1. 4H-carborundum (space group P6_3mc, no. 186), H_i-N_i, 4H polytype, charge 0, Cs symmetry: RPBE at r2SCAN's lattice H-C bond distance at the defect site 1.105 Å, N-C bond distance at the defect site 1.412 Å
2. h-boron nitride, C_B-H_i, at the measured lattice, charge 0, C3v symmetry: r²SCAN H-C bond distance at the defect site 1.088 Å, total spin magnetic moment 0 Bohr magnetons